Computed values

formula & space group & case & method & remark & result \\
\hline
reaction Ir(MeCp)(chd)(g) + 24 H2O(g) → Ir(s) + 12 CO2(g) + 63/2 H2(g) & - & chd: 1,3-cyclohexadiene & CCSD(T) with measured sublimation enthalpies & - & Δ$_{r}$H(298 K) 9.85 eV \\
W & Im-3m & jump of one solute Pd atom into a neighboring W vacancy, 2.74 Å jump with fractional vector 0.5, 0.5, 0.5 & LAK + a wind-force scattering model & the same calculation in r2SCAN missed its lab check; its sign is often wrong in transition metals & wind effective valence times resistivity, K, with the current parallel to the atomic jump (negative sign for a wind force along the electron flow) -349 uOhm cm \\
adsorbate-free Mo(110) surface & - & ordered monolayer of the sulfonic acid C8H18O3S (R-SO3H → RSO3* + ½ H2, R = octyl), coverage 3.58 molecules nm⁻², 1 per surface cell & rev-vdW-DF2 & this kind of calculation missed its lab check & z$_{max}$(molecules) − z$_{max}$(uncoated surface), excluding H atoms 9.7 angstrom \\
a-InGaO (In:Ga = 3:1) & - & H atom (of a hydroxyl; nearest O at 0.968 and 2.55 Å; its O has In at 2.14 Å (which has 6 O), In at 2.31 Å (6 O)) at interstitial H (charge -1; as a hydroxyl; nearest metals In at 2.6 Å, Ga at 2.8 Å, Ga at 2.8 Å, In at 2.9 Å and Ga at 3.0 Å) & DFT (r2SCAN) & such values missed their lab check, which had only other elements; a learned potential made the glass; it may ionize in a larger cell; metals trap two of the electrons, and in HSE06 such forms are almost never as stable as charge +1 & nuclear quadrupole coupling constant C_Q of ²H 0.298 MHz; asymmetry η$_{Q}$ of the quadrupole coupling tensor 0.01 \\
breaking of the Si-N bond by F⁻(aq) in silicon nitride modeled as the cluster Si(NH$_{2}$)F$_{2}$-NH$_{2}$ & - & explicit solvation by 3 further H2O, 1 mol dm⁻³ etchant, by an associative mechanism & LC-ωPBE-D3(BJ)/SMD//B3LYP-D4 & this method missed its lab check; ωB97M-V's Si-N barriers are far below those from measured etch rates & activation free energy at 25 °C (largest rise from the reactants or any earlier minimum) 50.6 kJ/mol; per-bond log10 TST rate (rate in s⁻¹) for 1 M etchant at T = 25 °C 3.9 \\
rutile TiO2 with 1 Hf for Ti in 8 formula units & - & (110) film at 0% biaxial strain, space group C2/m & DFT (PBEsol) & not checked against measurements; for one orientation of the dopants & ω$_{min}$ of the optical phonons at Γ (24-atom cell, nonanalytic term excluded) 43 cm^-1; frequency of the highest zone-center optical mode (24 atoms per cell, no LO/TO splitting) 807 cm^-1 \\
H_O in a-GaZnO (Ga:Zn = 1:2) & - & mean across sites, E$_{F}$ at CBM, reservoirs ½O$_{2}$ and ½H$_{2}$ & DD-PBE0 & a learned potential made the glass; not checked against measurements; some of its traps are shallow in r2SCAN, and may ionise in a larger cell & formation energy in charge state -1 3.86 eV \\
alpha-alumina & - & Sn$_{Al}$ & DD-RSH-CAM & - & nearest-neighbour Sn–O distance, charge state +1 1.96 angstrom; displacement of Sn from the lattice site in charge state +1 0.05 angstrom; nearest-neighbour Sn–O distance, charge state -1 2.14 angstrom; displacement of Sn from the lattice site in charge state -1 0.41 angstrom \\
*CH$_{3}$CH$_{2}$CH$_{2}$ → *CH$_{3}$CH$_{2}$CH + *H on the Ni/Si-terminated NiSi(111) facet & - & - & optB88-vdW//rev-vdW-DF2 & not checked against measurements & energy change of the surface reaction, each species adsorbed on its own 0.11 eV \\
the gas-phase dissociation InH3(OMe2)⁻ (in loosely held pieces) → InH2(OMe2) + H⁻ & - & - & ωB97M-V//ωB97X-D3(BJ) & not checked against measurements & dissociation energy at 0 K 2.54 eV \\
the gas-phase reaction Si(OMe)3(dmae) → Si(OMe)3 + dmae & - & dmae: 2-dimethylaminoethoxo & r2SCAN-D4//PBE0-D3(BJ) & not checked against measurements & bond dissociation enthalpy (BDE) at 298 K 460.7 kJ/mol \\
Zr(NMe2)4 adsorbed on 4H-SiC(0001), with one OH on each top Si atom & - & coverage 1.02 per nm², reacted: ZrC8H26N4 (with H2 from the surface, on O) & ωB97M-V//r2SCAN+rVV10 & not checked against measurements; an idealized termination; other products may be lower & reactive adsorption energy relative to the gas-phase molecule (negative = exothermic) -2.98 eV \\